Ru(Me-amd)2(CO)2 adsorbed on Ru(0001) precovered with 23.9 B per nm², 1.59 nm² cell, Me-amd: N,N'-dimethylacetamidinate
functional: r²SCAN+rVV10//rev-vdW-DF2
remark: the same calculation in rev-vdW-DF2 missed its lab check on clean surfaces; the surface itself rearranges; the search may have missed a lower arrangement of the layer; the clean surface was searched harder than the layer; it binds differently on the clean surface
change in adsorbate binding energy from the clean surface (positive = weakened, negative = strengthened): 2.40 eV

SiH on Mo3Si(110) with Si termination and an O precoverage of 5.9 per nm², 1.35 nm² cell
functional: RPBE//rev-vdW-DF2
remark: the same calculation in rev-vdW-DF2 missed its lab check on clean surfaces; an adsorbed state may be short-lived
change in adsorbate binding energy from the clean surface (positive = weakened, negative = strengthened): 0.21 eV

atomic Si adsorbed on Ni-terminated δ-Ni2Si(100) (axes b < a < c) precovered with 13.4 Si per nm², 1.05 nm² cell
functional: r²SCAN+rVV10//rev-vdW-DF2
remark: the same calculation in rev-vdW-DF2 missed its lab check on clean surfaces; the surface itself rearranges
change in adsorbate binding energy from the clean surface (positive = weakened, negative = strengthened): 0.41 eV

SiHI2 adsorbed on Si-terminated CoSi2(111) precovered with 1.3 iPr-amd per nm², 1.49 nm² cell, iPr-amd: N,N'-diisopropylacetamidinate
functional: RPBE//rev-vdW-DF2
remark: the same calculation in rev-vdW-DF2 missed its lab check on clean surfaces; an adsorbed state may be short-lived; the clean surface's cell may differ in width
change in adsorbate binding energy from the clean surface (positive = weakened, negative = strengthened): 1.06 eV

MoBr4 adsorbate on a tetragonal MoSi2(112) slab with Si termination and a pre-existing Br adlayer of 6.5 atoms nm⁻², 1.24 nm² cell
functional: RPBE//rev-vdW-DF2
remark: the same calculation in rev-vdW-DF2 missed its lab check on clean surfaces; the surface itself rearranges; it may split as it lands; the layer has a lower arrangement that the search missed; it binds differently on the clean surface
change in adsorbate binding energy from the clean surface (positive = weakened, negative = strengthened): 1.63 eV

CHOH adsorbed on Ir(111) precovered with 1.9 hfac per nm², 1.61 nm² cell, hfac: hexafluoroacetylacetonate
functional: optB88-vdW//rev-vdW-DF2
remark: the same calculation in rev-vdW-DF2 missed its lab check on clean surfaces; the clean surface's cell may differ in width
change in adsorbate binding energy from the clean surface (positive = weakened, negative = strengthened): -0.08 eV

Cl-precovered Rh(211) (5.6 Cl per nm²) with adsorbed SiH3, 1.07 nm² cell
functional: r²SCAN+rVV10//rev-vdW-DF2
remark: the same calculation in rev-vdW-DF2 missed its lab check on clean surfaces; an adsorbed state may be short-lived; a bond is so stretched that an adsorbate may be little more than its pieces; the slab's lower magnetic state isn't used
change in adsorbate binding energy from the clean surface (positive = weakened, negative = strengthened): 0.27 eV

H2O adsorbed on Mo(321) precovered with 2.4 (Cp) per nm², 1.67 nm² cell
functional: RPBE//rev-vdW-DF2
remark: the same calculation in rev-vdW-DF2 missed its lab check on clean surfaces; the layer has a lower arrangement that the search missed; the clean surface's cell may differ in width
change in adsorbate binding energy from the clean surface (positive = weakened, negative = strengthened): 0.46 eV

Co(acac)2 adsorbed on Co/Si-terminated CoSi(100) precovered with 6.4 Cl per nm², 1.56 nm² cell, acac: acetylacetonate
functional: optB88-vdW//rev-vdW-DF2
remark: the same calculation in rev-vdW-DF2 missed its lab check on clean surfaces; it binds differently on the clean surface
change in adsorbate binding energy from the clean surface (positive = weakened, negative = strengthened): 1.37 eV